r²SCAN+rVV10 run on Bi₂OS₂ [P4/nmm] finished: density = 7.63 g/cm³, energy above competing phases = -5 meV/atom, cohesive energy = 3.61 eV/atom
r²SCAN run on Ga₂Mg₆Ca [C2/m] finished: formation energy = -0.09 eV per atom
r²SCAN run on Au5InSi [P4/mmm] finished: density = 14.75 g/cm³, energy above competing phases = 27 meV/atom, cohesive energy = 3.52 eV/atom, states at Fermi level = 0.29 per eV per atom
r²SCAN run on CePtSi2 [Cmcm], (131) surface finished: surface energy = 1.29 J/m²
r²SCAN run on Ca₂LiGe₃ [Pnnm] finished: magnetic moment = 0.00 μB per atom
r²SCAN run on CdPd₄Si₂ (221) surface [P4₂/mnm] (remark: perhaps lowered by a distortion) finished: surface energy = 1.25 J/m²
r²SCANh run on Ca32Ti7WN32 [P1] finished: formation energy = -1.31 eV per atom
r²SCAN, with a core hole run on rock-salt MgS, element: S finished: mean S 2p3/2 binding energy with a core hole = 160.28 eV, range of the S 2p3/2 binding energies over the sites = 0.00 eV
r²SCAN run on YLi₄As₂ (101̄1) surface [R3̄m] finished: surface energy = 0.70 J/m²
r²SCAN+rVV10 run on Sc₄Te₄Se [C2/m] finished: volume = 26.1 Å³ per atom
r²SCAN run on PrIr2Sb2 [P4/nmm] finished: formation energy = -0.69 eV per atom
r²SCAN run on wurtzite CdS [P63mc], (10-10) surface finished: surface energy = 0.42 J/m²